Calculated properties

PET-OMat-S (machine-learned potential) predicts that pyrite-type zinc diselenide (under uniaxial strain of -1% in the [110] direction) has a mean atomic volume of 21.5 Å^3/atom.
GFN1-xTB (tight binding) predicts that In4AlGa3N7P (Pm) has a mean atomic volume of 15.9 Å^3/atom.
PET-OMat-S (machine-learned potential) predicts that AlB5P6 (Cm) (+0.8% uniaxial strain along [100]) has a mean atomic volume of 13.2 Å^3/atom.
MACE-MPA-0 (machine-learned potential) predicts that PtRu3 (R-3m) (-1.5% uniaxial strain along [1-100]) has a mean atomic volume of 14.3 Å^3/atom.
PBEsol predicts that Li2CrO2 (lithium chromium oxide) (P-3m1) has a mean atomic volume of 8.9 Å^3/atom.
PBE gives MoCrSb4 (molybdenum chromium antimonide) (P2) (under biaxial strain of -2% in the (010) plane) a mean atomic volume of 23.1 Å^3/atom.
SevenNet-0 (machine-learned potential) gives Pb4Sn2S4TeSe (Amm2) a mean atomic volume of 29.4 Å^3/atom.
PET-OMat-S (machine-learned potential) predicts that EuGa2S2Se2 (Pm) has a mean atomic volume of 25.4 Å^3/atom.
PET-OMAD-S+D3(BJ) (machine-learned potential) predicts that SrSbSe3 (R-3) has a mean atomic volume of 29.4 Å^3/atom.
LDA gives BiSbTe3 (P21/m) (under biaxial strain of +0.5% in the (001) plane) a mean atomic volume of 32.5 Å^3/atom.
PBE predicts that Al2PAs (P3m1) (under uniaxial strain of -2% in the [0001] direction) has a mean atomic volume of 21.9 Å^3/atom.
MACE-MPA-0 (machine-learned potential) gives TiFe3N (titanium iron nitride) (Pm-3m) a mean atomic volume of 10.7 Å^3/atom.